Calculated properties

## Cd4Mg4Te3SSe4 in #1
r2SCAN meta-GGA results
hole mass (harmonic mean over directions): 0.526 m_e

## SOI2 in P21/m
rev-vdW-DF2 results
remark: doubtful
hole mass (harmonic mean over directions): 1.494 m_e

## WSrF6 in #12
r2SCAN meta-GGA results
remark: doubtful: it relaxed to a cell whose proportions differ from the given one's by over 8%
hole mass (harmonic mean over directions): 6.664 m_e
energy relative to the P312 structure: -46.83 meV/atom

## CdCaPH in #186, +1% biaxial strain parallel to (0001)
r2SCAN meta-GGA results
hole mass (harmonic mean over directions): 0.750 m_e
energy relative to the unstrained cell: 1.320 meV/atom
mean in-plane stress, positive in tension: 1.165 GPa

## C4H5NO4Te in #2
rVV10 results
remark: doubtful
hole mass (harmonic mean over directions): 4.783 m_e

## CuKRb2Cs2As2 in #166
r2SCAN meta-GGA results
hole mass (harmonic mean over directions): 1.655 m_e

## Sn2PtS6 in C2/m, at 6 GPa
rVV10 results
hole mass (harmonic mean over directions): 0.445 m_e

## SeO2 in #26, +1% biaxial strain parallel to (010)
DFT-LDA results
hole mass (harmonic mean over directions): 2.047 m_e
energy relative to the unstrained cell: 0.479 meV/atom
mean in-plane stress, positive in tension: 0.747 GPa

## FrCsMnF5 in Pmmm, on the lattice of FrRbMnF5
HSE06 hybrid DFT results
hole mass (harmonic mean over directions): 2.639 m_e
shear modulus (Hill average): 13.38 GPa
Young's modulus (Hill average): 34.57 GPa
largest spin moment on one atom: 3.458 μB
Poisson's ratio (Hill average): 0.292
longitudinal speed of sound in a polycrystal: 3.055 km/s

## C10H4Br2N4S4 in #14, at 1 GPa
TASK results
remark: doubtful
hole mass (harmonic mean over directions): 1.214 m_e

## Pb2Mg2SSe3 in P4mm, at 1.5 GPa
DFT (PBEsol) results
hole mass (harmonic mean over directions): 0.355 m_e

## ZrRuFeSi in F-43m
optPBE-vdW results
remark: doubtful: the gap is so narrow that the bands may be inverted
hole mass (harmonic mean over directions): 0.205 m_e

## Al2SeS in R3m
r2SCAN+rVV10 results
hole mass (harmonic mean over directions): 0.584 m_e

## C6H16B2Cl4N2 in #2, +4.5% biaxial strain parallel to (001)
r2SCAN+D3(BJ) results
remark: doubtful
hole mass (harmonic mean over directions): 4.685 m_e

## BiSrCs in #129, at 2 GPa
DFT (PBEsol) results
hole mass (harmonic mean over directions): 0.694 m_e
median energy of the optical transitions: 3.176 eV

## ZnHgCd2S4 in #6
r2SCAN meta-GGA results
hole mass (harmonic mean over directions): 0.363 m_e

## HgK4P2 in #166, +0.5% biaxial strain parallel to (11-20)
DFT (PBEsol) results
remark: doubtful
hole mass (harmonic mean over directions): 2.257 m_e

## K2TiBr6 in I4/m
r2SCAN meta-GGA results
remark: doubtful
hole mass (harmonic mean over directions): 1.590 m_e

## VLi3Te4 in #215
r2SCAN+SOC results
remark: doubtful
hole mass (harmonic mean over directions): 1.215 m_e

## In2Al2B3N7 in Imm2
r2SCAN meta-GGA results
remark: doubtful: two programs disagree under PBEsol
hole mass (harmonic mean over directions): 0.741 m_e

## palmierite-type Mo2PbK2O8
revTPSS results
hole mass (harmonic mean over directions): 0.995 m_e

## anatase TiO2 in #141
DFT (PBEsol) results
hole mass (harmonic mean over directions): 1.408 m_e
experiment: hole mass 0.8 m_e (anatase, 298 K)

## AgCuSc2O4 in #12, at 3 GPa
DFT (PBEsol) results
hole mass (harmonic mean over directions): 1.240 m_e

## SnS2 in #227
PBEsol+D3(BJ) results
hole mass (harmonic mean over directions): 0.710 m_e

## Cd2Pb2S3Te in #160
DFT (PBEsol) results
hole mass (harmonic mean over directions): 0.852 m_e

## KHBr2 in #140, +3% shear deformation between [001] and [100]
optB88-vdW results
hole mass (harmonic mean over directions): 0.983 m_e
energy relative to the unstrained cell: 0.417 meV/atom
shear stress: 0.171 GPa

## BiCsSSe in #160, -1.6% biaxial strain parallel to (0001)
TASK results
remark: doubtful
hole mass (harmonic mean over directions): 0.773 m_e

## TiSSe in I212121
optB88-vdW results
hole mass (harmonic mean over directions): 0.854 m_e

## AsCl5 in P63/mmc, on the lattice of SbCl5
rev-vdW-DF2 results
remark: doubtful
hole mass (harmonic mean over directions): 4.436 m_e

## C14H22CuN4 in P-1
rVV10 results
remark: doubtful
hole mass (harmonic mean over directions): 6.714 m_e

## V2CaO6 in #12, under uniaxial strain of -1.5% in the [010] direction, other dimensions fixed
r2SCAN meta-GGA results
remark: doubtful
hole mass (harmonic mean over directions): 3.362 m_e

## Cd2SeTe in #115, uniaxial strain ∥ [100]: +3%
DFT (PBEsol) results
hole mass (harmonic mean over directions): 0.145 m_e
energy relative to the unstrained cell: 3.384 meV/atom
uniaxial stress, positive in tension: 1.225 GPa